Computed values

Zr6CN5 (#10), +3.6% uniaxial strain along [100]
functional: r²SCAN
cell volume per atom: 12.5 Å3/atom